{"compound": "clean (0001) surface of ruthenium", "system": "(tert-butylimido)tris(dimethylamido)tantalum adsorbed, 1.01 nm² cell", "method": "r2SCAN+rVV10", "remark": "crowded by its periodic images", "closest Ta···Ru contact, Ta of the molecule to Ru of the surface [Å]": 2.51, "closest N···Ru contact, N of the molecule to Ru of the surface [Å]": 2.11, "maximum adsorption-induced Ta–N bond stretching in the molecule [%]": 14, "adsorbate net charge from Bader analysis [e]": -0.28}